{"formula": "Rb2NaSbCl6", "sg": "I4/m, no. 87", "xc": "r²SCAN+rVV10", "average volume per atom [A^3/atom]": 29.1}
{"formula": "Mg2Ir3Ge", "sg": "P4/mmm, no. 123", "xc": "r²SCAN", "average volume per atom [A^3/atom]": 14.4}
{"formula": "Cd2TeSe", "sg": "P-4m2", "xc": "r²SCAN+rVV10", "average volume per atom [A^3/atom]": 31.4}
{"formula": "SrGa", "sg": "P63/mmc, no. 194", "case": "non-spin-polarized", "xc": "r²SCAN", "average volume per atom [A^3/atom]": 32.5}